As measured, GeO2 (phase not stated) has a formation enthalpy of -580 kJ/mol (298 K). According to HSE06, tetragonal GeO2 [I4/m, No. 87] has an energy of formation of -1.64 eV per atom.
At the r2SCAN level, orthorhombic Sn4Si5Ge [Imm2, No. 44] shows an energy of formation of 0.14 eV per atom.
At the LDA level, cubic RuKCs2H6 [Fm-3m, No. 225] shows an energy of formation of -0.26 eV per atom.
According to RPA@r²SCAN, tetragonal CuLaSi3 [I4mm, No. 107] has an energy of formation of -0.33 eV per atom.
According to SCAN+rVV10, In2AlGaSe4 [I-42m] has an energy of formation of -0.69 eV per atom.
According to r2SCAN, tetragonal ZnRhLaGe2 [I-4m2, No. 119] has an energy of formation of -0.73 eV per atom.
At the LDA level, TiPtS2Se2 [P-3m1] shows an energy of formation of -0.88 eV per atom.
At the r2SCAN level, orthorhombic ZrHf3C4 [Pmmm, No. 47] shows an energy of formation of -1.15 eV per atom.